[DFT-r2SCAN] K6Hg3F14 (P3): E_f = -2.19 eV per atom